DFT results

1. monoclinic Pd2S3Cl (C2/m): r²SCAN+rVV10 D_calc 4.82 g/cc, energy relative to competing phases 26 meV/atom, cohesive energy per atom 3.65 eV per atom
2. Ni2ZrSn (Fm-3m): PBE ΔEf -0.5 eV per atom
3. rhombohedral SrNi3 (R-3m): r2SCAN D_calc 6.07 g/cc, cohesive energy per atom 3.94 eV per atom, electronic density of states at the Fermi level N(EF) 0.912 per eV per atom
4. tetragonal RbTlBr3 (P4mm): r²SCAN+rVV10 calculated electronic band gap 0.0 eV